HfI4 adsorbed on a full inhibitor layer of acetic acid (bound by AcOH + OH* → C2H3O2* + H2O; 6.7 per nm²), less one molecule per cell, on a-HfO2 with a surface OH coverage of 6.7 per nm² (1.19 nm² surface unit cell) was studied in HSE06-D3(BJ)//r2SCAN+rVV10 (remark: not checked against measurements; includes a rearrangement of the surface; one patch of a glass that a learned potential made), where its adsorption energy for molecular (undissociated) adsorption, negative if favorable equals -1.88 eV.